N12 run on CaRh₃GaGe (P-6m2, #187) finished: mean atomic volume = 16.9 Å^3/atom
PET-MAD-S 1.6 (machine-learned potential) run on Ba₂SrMg (Cmmm, #65) finished: mean atomic volume = 51.7 Å^3/atom
HSE06 run on HfCoGe2Si2 (R3m) finished: mean atomic volume = 16.0 Å^3/atom
PBEsol run on K₂ThCu₂S₄ (C2/m, #12), at p = 6 GPa finished: mean atomic volume = 20.1 Å^3/atom
LDA run on InAl₄P₄Sb (R3m, #160), +3% uniaxial strain parallel to [11-20] finished: mean atomic volume = 22.8 Å^3/atom
r²SCAN+D3(BJ)-ATM run on Y6Ge3Se2S (C2/m), +1.5% biaxial strain in the (001) plane finished: mean atomic volume = 24.8 Å^3/atom
WC run on AlGa3S6 (P1) finished: mean atomic volume = 21.5 Å^3/atom
r2SCAN run on BaIr₂As₂ (I4/mmm, #139) finished: mean atomic volume = 21.5 Å^3/atom
r²SCAN+D4 run on InGaSb2 (Cm) finished: mean atomic volume = 31.6 Å^3/atom
PET-OMAD-S (machine-learned potential) run on CdZn₅O₆ (C222, #21) finished: mean atomic volume = 12.4 Å^3/atom
rev-vdW-DF2 run on Pt5Li (P4/mmm) finished: mean atomic volume = 14.8 Å^3/atom
r2SCAN run on Y₂IrAgC (P4/mmm, #123) finished: mean atomic volume = 19.4 Å^3/atom
PBEsol run on SiSn (P-6m2), -0.8% biaxial strain in the (0001) plane finished: mean atomic volume = 26.5 Å^3/atom
LC-ωPBE run on Sc₂O₂Se (P-3m1, #164), -1% uniaxial strain parallel to [0001] finished: mean atomic volume = 14.1 Å^3/atom
r2SCAN run on La₅AgS₈ (F-43m, #216) finished: mean atomic volume = 30.4 Å^3/atom
r2SCAN run on ZrMn₂O₆ (P-31m, #162) (remark: not the ground state) finished: mean atomic volume = 10.3 Å^3/atom